Formula & Space group & System & Method & Remark & Result \\
\hline
Na$_3$SbS$_3$ & No. 198 & - & r2SCAN+rVV10 & - & bulk modulus B$_0$ 27 GPa \\
ZnAlSbTe & R3m & - & an independent-particle absorption spectrum (r2SCAN, shifted to HSE06's gap) & - & calculated absorption onset relative to the band gap 0.21 eV; Δn at 589 nm 0.104; n at 589 nm 3.34 \\
Ti$_3$TaN$_2$ & No. 63 & - & r²SCAN & - & second-highest principal plasma energy divided by the highest 0.59; solar absorptance of a flat surface 45 %; visible light transmittance of a film 10 nm thick 23 %; −ε$_1$/ε$_2$ at 633 nm 0.00; reflectance R at λ = 633 nm 53 %; polarised reflectance contrast ΔR at 633 nm 1 points \\
TaGe & Pnma & - & r²SCAN & - & second-highest principal plasma energy divided by the highest 0.92; solar absorptance of a flat surface 45 %; visible light transmittance of a film 10 nm thick 20 %; −ε$_1$/ε$_2$ at 633 nm 0.00; reflectance R at λ = 633 nm 51 %; polarised reflectance contrast ΔR at 633 nm 4 points \\
ZrNb$_2$C$_3$ & No. 71 & - & r²SCAN & - & G-modulus 201 GPa; elastic modulus 489 GPa \\
CdZnSi2P4 & I-4 & - & r²SCAN & - & optical dielectric constant calculated with r2SCAN 9.62 \\
Mg2Nb2O7 & C2/m & - & r2SCAN, harmonic & - & min. optical phonon freq. at Γ (DFT-r2SCAN, neg. if imag.) 6 1/cm; highest zone-centre mode frequency from r²SCAN, neglecting LO–TO splitting 923 1/cm; lowest cell-doubling phonon frequency (r2SCAN, negative if imaginary) -48 1/cm; r²SCAN minimum phonon frequency (negative if imaginary, otherwise set to 0) -48 1/cm; maximum phonon frequency (r2SCAN) 1010 1/cm \\
Hf$_2$NiN & No. 63 & - & G0W0@r2SCAN & - & G0W0 quasiparticle lifetime of electrons 2 eV above the Fermi level 6.4 fs; G0W0 electron inelastic scattering length at 2 eV 1.9 nm; G0W0 electron inelastic scattering length at 5 eV 0.7 nm; inelastic lifetime τ of 2 eV holes in the G0W0 approximation 4.3 fs; inelastic mean free path (IMFP) of 2 eV holes from G₀W₀ 0.56 nm \\
Ti$_2$ZnO & No. 63 & - & r2SCAN, for the best-conducting or the mean polarisation & above a zero of ε1 at 0.50 eV that is too damped to count & lowest plasmon energy for the most conductive or the average polarisation 15.04 eV \\
La3RhSe2 & Immm & spin-orbit: if heavy & anisotropic Eliashberg theory in r2SCAN & - & anisotropic Eliashberg T$_c$ (r2SCAN, with any spin-orbit correction) 1.0 K \\
Y$_2$Rh$_3$Ga$_5$ & No. 72 & - & r²SCAN & - & calculated energy band gap 0.00 eV \\
(221) Li$_2$PtIn surface & No. 216 & - & r2SCAN+rVV10 & - & surface energy per unit area 1.07 J/m² \\
famatinite-type Cu$_3$AsSe$_4$ & - & - & r²SCAN & - & plasma energy ħω_p (r2SCAN) 1.87 eV; r2SCAN resistivity of a square wire of width 8 nm at 300 K 126.0 micro-ohm cm; phonon contribution to the electrical resistivity at 77 K (Ziman formula) 13.03 micro-ohm cm; Drude relaxation time at 300 K (r2SCAN) 20.0 fs; temperature coefficient of resistivity (TCR) due to electron-phonon scattering at 300 K, calculated with r2SCAN 0.352 % per K; r2SCAN electrical resistivity anisotropy ratio (max/min) 1.23 \\
Rb2SiAs2 & Ibam & temperature: 300, mass of: Rb, mass: 300.0 & Boltzmann equation in r2SCAN+rVV10, with Rb's mass set to 300 & - & wave-like tunneling fraction of the lattice thermal conductivity at 300 K from the Boltzmann transport equation in r2SCAN with the mass of one element altered 5.74 %; r2SCAN BTE 4ph share of heat-carrying phonon scattering at T = 300 K with mass substitution on one element 12.7 %; mean free path above which phonons carry half of the heat at 300 K (Boltzmann transport equation, r²SCAN, altered mass for one element) 13.1 nm; lattice thermal conductivity along the a axis at 300 K from the Boltzmann transport equation in r2SCAN with the atomic mass of one element changed 0.80 W/(m K); r2SCAN lattice thermal conductivity κ$_{lat}$ in the b direction at 300 K from the Boltzmann transport equation with one element's mass altered 0.59 W/(m K); r²SCAN Boltzmann transport lattice thermal conductivity κ$_{lat}$ along c at 300 K with an artificial mass for one element 2.61 W/(m K) \\
LaCrTeO$_6$ & No. 163 & - & r2SCAN+U & - & bulk modulus B$_0$ 147 GPa \\
Lu$_3$ZrO & No. 221 & - & r2SCAN+rVV10 & - & mass density 9.98 g/cm^3; energy relative to the most stable decomposition products 126 meV/atom; cohesive energy 5.70 eV per atom; N(E$_F$) 0.86 per eV per atom \\
tetragonal TlInSe$_2$ & - & - & derived from AMSET without the carriers' screening of phonons (r2SCAN's bands fitted to HSE06's, with spin-orbit coupling), and from the phonons' Boltzmann equation (r2SCAN+rVV10) & - & maximum p-type thermoelectric figure of merit at 600 K (κ$_L$ scaled from 300 K) 0.381 \\
ZnGa$_2$S$_4$ & No. 111 & - & TASK & - & calculated energy band gap 3.40 eV \\
HfTiN & Cmmm & - & r2SCAN, from the optical spectrum & - & Drude plasma frequency 3.81 eV \\
(110) B2 DyZn surface & - & - & r²SCAN & - & surface energy per unit area 1.15 J/m² \\
Mg2NiZn3 & R-3m & - & r²SCAN & - & r.m.s. velocity on the Fermi surface 7.92 10⁵ m/s; ω$_p$,a 5.85 eV; ω$_p$,b 5.85 eV; unscreened plasma frequency along c 5.33 eV \\
ruarsite (RuAsS) & No. 14 & wavelength: 355, thickness: 2000, diameter: 50, bias: 3, gap: HSE06, bands: semilocal & HSE06, with r2SCAN's spin-orbit correction & - & calculated band gap energy E$_g$ of the photodiode material 1.56 eV \\
(102) Ag$_2$InBS$_4$ surface & No. 82 & - & r²SCAN & - & surface energy per unit area 0.41 J/m² \\
(11$\bar{2}$3) Hf$_6$O surface & No. 148 & - & r²SCAN & - & work function Φ 3.89 eV \\